DFT results

Q: What does r2SCAN+rVV10 give for Na<sub>2</sub>Sn(OH)<sub>6</sub>(10-11) [R-3] (OH-terminated, with Na beneath, from the bulk band edges)?
A: The VBM depth below vacuum is 5.56 eV.

Task: estimate the r2SCAN with HSE06 band edges result for interstitial O in Rb2Cd(SeO3)2 [R-3m] (remark: further charges may be stable).
Answer: N<sub>unpaired</sub> (q = 0) 0.00, N<sub>unpaired</sub> (q = -1) 1 and N<sub>unpaired</sub> (q = -2) 0.00